compound & case & method & lattice contribution to the thermal conductivity along a within one grain of size 100 nm [W/mK] & lattice contribution to the thermal conductivity along b within one grain of size 100 nm [W/mK] & intragrain lattice thermal conductivity along c for a grain size of 100 nm [W/mK] \\
\hline
γ′-vanadium pentoxide & at 300 K & DFT (r2SCAN) & 1.2 & 3.1 & 1.5 \\